Simulation summary

According to PBE+D3(BJ), CuPt-ordered Ga0.5Al0.5As (biaxial ε_∥ = -1%, (0001) plane) has a cell volume per atom of 22.5 Å³ per atom. According to DFT (PBEsol), Cd6S5Te [P3m1] has a formation energy per atom of -0.55 eV per atom.